Simulation summary

With r2SCAN+rVV10, we obtain for the band of the O-H stretch of weakly hydrogen-bonded OH bonded to Si (the lower in wavenumber of 2 such; one mode per cell) at the reacting site before the step In-O-H* + HfCl4 → In-O-HfCl3* + HCl (earlier: InMe3 binds at O-H and loses Me as CH4, then H2O replaces the grafted group's Me with OH, releasing CH4 (twice)) on Q³ α-cristobalite SiO2(101) surface (4.9 SiOH nm⁻²) (cell area 1.6 nm²) (remark: such values missed their lab check in r2SCAN+rVV10; rough for a hydrogen-bonded group) an anharmonic wavenumber estimated from a Morse potential of 3519 cm⁻¹.